Simulation summary

According to DFT-PBEsol, Ti2HgSn [Pmmm] has a bulk modulus of 118 GPa.